Computed values

## Ge(111), with one H on each top Ge atom, etch step (*Ge)SiCl3 + HF(g) + H2O(g) → *GeH + H2O(g) + SiCl3F(g) (HF breaking the last Si-Ge back bond, with H2O as the proton's relay), 1.25 nm² cell
HSE06-D3(BJ)//r2SCAN+rVV10 results
remark: r2SCAN+rVV10 missed its lab check on barriers
activation barrier (from the adsorbed state): 1.83 eV
transition-state energy (relative to the separated reactants): 1.07 eV
reverse barrier (from the adsorbed products): 2.03 eV

## α-quartz SiO2(0001) with a geminal silanol density of 9.7 nm⁻², etch step (*O)SiF3 + HCl(g) + NH3(g) → *OH + NH3(g) + SiClF3(g) (HCl breaking the last Si-O back bond, with NH3 as the proton's relay; once the site has reacted with 1 HF), lateral cell size: 1.44 nm²
HSE06-D3(BJ)//r2SCAN+rVV10 with a ωB97M-V cluster correction results
remark: r2SCAN+rVV10 missed its lab check on barriers; a barrierless path may exist; a higher saddle may lie on the way; a proton is already shared or passed in the adsorbed state; the saddle covers only a later part of the step
activation barrier (from the adsorbed state): 1.64 eV
overall barrier (largest rise from any state to a later one, desorption included): 1.66 eV

## H-terminated Si(111) (one H per surface Si atom), etch step (*Si)3Si(OH) + H2O(g) + NH3(g) → (*Si)2Si(OH)2 + *SiH + NH3(g) (H2O breaking the Si-Si back bond, with NH3 as the proton's relay), lateral cell size: 1.15 nm²
r2SCAN+rVV10 results
remark: this method missed its lab check on barriers; a higher saddle may lie on the way; the saddle covers only part of the step
activation barrier (from the adsorbed state): 2.07 eV
transition-state energy (relative to the separated reactants): 1.07 eV
reverse barrier (from the adsorbed products): 1.47 eV